Computed values

YZrPb (P4/nmm, #129) | HSE06 | density of states within about 0.2 eV of the Fermi level 0.490 states/eV per atom
Zr3O2S (P63/mmc, #194) | OFR2 | density of states within about 0.4 eV of the Fermi level 0.504 states/eV per atom
Zn3Si (Cmmm, #65) | PBEsol | lowest optical phonon at the zone centre (negative if imaginary) 41.50 cm⁻¹
MgHg3SeTe3 (R3m, #160), (0001) biaxial strain, ε = +0.8% | r2SCAN+D3(BJ)-ATM | energy relative to the unstrained cell 0.980 meV/atom | mean in-plane stress, positive in tension 0.590 GPa